BaAl₄ (space group I4/mmm, #139) by r2SCAN meta-GGA => density 3.45 g/cm³, energy above competing phases -106 meV/atom, cohesive energy 3.56 eV/atom, states at Fermi level 0.23 per eV per atom [experimental value: density 3.54 g/cm³ (X-ray density)]
ordered RbGa₀.₅Al₀.₅Sn₂ (space group Cc, #9) by r2SCAN meta-GGA => density 5.02 g/cm³, energy above competing phases 75 meV/atom, cohesive energy 2.78 eV/atom
Mn3Fe4Co8Ga (space group P4/mmm) by r2SCAN meta-GGA => density 8.38 g/cm³, energy above competing phases 11 meV/atom, cohesive energy 4.53 eV/atom, states at Fermi level 0.33 per eV per atom
Bi₂SbS₃ (space group P3̄m1, #164) by vdW-DF-cx => density 6.68 g/cm³, energy above competing phases 31 meV/atom, states at Fermi level 0.08 per eV per atom
Tl2MoO4 (space group C2) by r2SCAN+U => density 6.91 g/cm³, energy above competing phases -82 meV/atom
Cs₂BaCdBi₂ (space group Pmc2₁, #26) by r2SCAN+rVV10 => density 6.31 g/cm³, energy above competing phases -15 meV/atom, cohesive energy 2.40 eV/atom
LiTcGa₂ (space group Fm3̄m, #225) by r2SCAN meta-GGA => density 7.33 g/cm³, energy above competing phases 159 meV/atom, cohesive energy 3.54 eV/atom, states at Fermi level 0.39 per eV per atom
Rb₆Ag₃O₂ (space group P3̄m1, #164) by rev-vdW-DF2 => density 3.89 g/cm³, states at Fermi level 0.30 per eV per atom
Pd₃SnO₈ (space group P2₁/c, #14) by r2SCAN meta-GGA => density 7.21 g/cm³, cohesive energy 3.97 eV/atom
Tl₂Ba₂Bi₂Mg₁₁F₃₄ (space group P1̄, #2) by r2SCAN meta-GGA => density 4.97 g/cm³, energy above competing phases 29 meV/atom, cohesive energy 4.72 eV/atom
Ti₂O₂Te (space group I4/mmm, #139) by r2SCAN+U => density 5.70 g/cm³, energy above competing phases 112 meV/atom
monoclinic WO₃ (space group P2₁/c, #14) by r2SCAN meta-GGA => density 7.18 g/cm³, energy above competing phases -48 meV/atom, cohesive energy 6.44 eV/atom [experimental value: density 7.16 g/cm³ (specific gravity), cohesive energy 2439.8 kJ/mol (standard enthalpy of atomisation at 298 K)]
TeO₂ (space group Cmc2₁, #36) by r2SCAN+rVV10 => density 5.90 g/cm³, energy above competing phases 180 meV/atom, cohesive energy 3.67 eV/atom [experimental value: TeO2 (P41212): cohesive energy 241.8 kcal/mol; TeO2 (tetragonal, P41212): density 5.99 g/cm³ (298 K, X-ray density)]
Pd₃CuZn₄ (space group P4/mmm, #123), NSP calculation by r2SCAN meta-GGA => density 9.86 g/cm³, cohesive energy 3.22 eV/atom, states at Fermi level 0.265 per eV per atom
shandite-type Ni₃In₂Se₂ by r2SCAN meta-GGA => density 7.80 g/cm³, energy above competing phases 27 meV/atom, cohesive energy 3.76 eV/atom, states at Fermi level 0.53 per eV per atom
NdAg3As (space group P4/nmm) by BEEF-vdW => density 7.75 g/cm³, states at Fermi level 0.30 per eV per atom
Ca₃MgAl₆O₁₃ (space group R3m, #160) by r2SCAN meta-GGA => density 2.63 g/cm³, energy above competing phases 65 meV/atom, cohesive energy 6.12 eV/atom
Ta₃WNi₄B₄ (space group Pm, #6) by r2SCAN meta-GGA => density 13.03 g/cm³, energy above competing phases 5 meV/atom, cohesive energy 6.87 eV/atom, states at Fermi level 0.45 per eV per atom
HfB₂O₅ (space group P1, #1) by r2SCAN meta-GGA => density 6.34 g/cm³, cohesive energy 7.07 eV/atom
HgAl2Sb2Te (space group Imm2) by r2SCAN meta-GGA => density 5.56 g/cm³, energy above competing phases 9 meV/atom, cohesive energy 2.76 eV/atom
PaTe₅ (space group Cmcm, #63) by rev-vdW-DF2 => density 6.63 g/cm³, energy above competing phases 71 meV/atom, states at Fermi level 0.60 per eV per atom
Be12SiB6 (space group P3m1) by r2SCAN meta-GGA => density 2.21 g/cm³, energy above competing phases 77 meV/atom, cohesive energy 4.58 eV/atom, states at Fermi level 0.11 per eV per atom
Sn(NH₃)BrCl (space group Cm, #8) by rev-vdW-DF2 => density 3.30 g/cm³, energy above competing phases -2 meV/atom
BaHfSe₃ (space group P6₃/mmc, #194) by r2SCAN+rVV10 => density 6.55 g/cm³, energy above competing phases 61 meV/atom, cohesive energy 5.29 eV/atom, states at Fermi level 0.02 per eV per atom